Calculations on CoCrNaSe3 (P2_1/m) with r2SCAN yield a net magnetization of 0.0 Bohr magnetons per atom.
With r2SCAN, we obtain for MoNi12Zn3 (P4/mmm) a Mo-site Vzz of 2.54 ×10²¹ V/m², an asymmetry parameter η of the Mo EFG tensor of 0.00, an absolute value of eQV_zz/h at the molybdenum nucleus of 1.35 MHz and a highest-frequency Mo NQR line of 0.406 MHz.
With r2SCAN, we obtain for CoCu2La4 (C2/m) an elastic stiffness constant C44 of 13.3 GPa, an elastic stiffness constant C55 of 14.7 GPa, an elastic stiffness constant C66 of 16.4 GPa, an elastic stiffness constant C15 of -3.3 GPa, an elastic stiffness constant C25 of 2.8 GPa and an elastic stiffness constant C35 of -8.9 GPa.
Calculations on Cs4Np3O10 (I4/mmm) with r2SCAN+U yield an E above hull of 70 meV atom⁻¹ and a density ρ of 7.38 g/cm^3.
Calculations on Ir2LaScTi (I-4m2) with r2SCAN yield a plasma energy of 2.41 eV, an rms Fermi velocity ⟨v_F²⟩^(1/2) of 2.48 ×10⁵ m/s, an electrical resistivity times electron MFP of 23.2 ×10⁻¹⁶ Ω m², a smallest intraband plasma frequency of 2.28 eV, a maximum plasma frequency of 2.47 eV and a product of resistivity and electron mean free path along the most favourable axis of 21.4 ×10⁻¹⁶ Ω m².
Calculations on Na2TlBiI6 (R3) with r2SCAN+rVV10 yield an E above hull of 36 meV atom⁻¹, a cohesive energy (E_coh) of 2.49 eV atom⁻¹, a density ρ of 4.98 g/cm^3 and an E_form (SOC) of -0.851 eV atom⁻¹.
Calculations on Fe2NbTa (P4/mmm) with r2SCAN yield a spontaneous magnetization of 0.42 T and a Fermi-level spin polarization of 63 %.
Calculations on AgBiS3Sn (P2_1/m) with r2SCAN+rVV10 yield a volume of 24 A^3/atom.
Calculations on BaSnO3 (C2/c) with r2SCAN yield an E above hull of 136 meV atom⁻¹, a cohesive energy (E_coh) of 5.09 eV atom⁻¹, a density ρ of 6.06 g/cm^3 and an E_form (SOC) of -2.323 eV atom⁻¹. In the lab, BaSnO3 (cubic, Pm-3m) shows a density of 7.24 g/cm³ (298 K).
With r2SCAN, we obtain for Cu2Ge2Tb (I4/mmm) a shortest Cu–Ge bond length of 2.42 Å and a shortest Tb–Ge bond length of 3.11 Å.
With r2SCAN, we obtain for Ag2Mg8Rh (Immm) a ρλ figure of merit along the worst transport axis of 24.0 ×10⁻¹⁶ Ω m².
With r2SCAN+U, we obtain for Br9K4Pu2 (P-3c1) a K 3p PDOS per atom integrated over occupied states of 6.0, a centroid of the occupied K 3p PDOS (E_VBM = 0) of -14.91 eV, a Pu 6d PDOS per atom integrated over occupied states of 1.6, a Pu 5f PDOS per atom integrated over occupied states of 5.6, a centroid of the occupied Pu 5f PDOS (E_VBM = 0) of -1.24 eV and a Br 4p PDOS per atom integrated over occupied states of 5.5.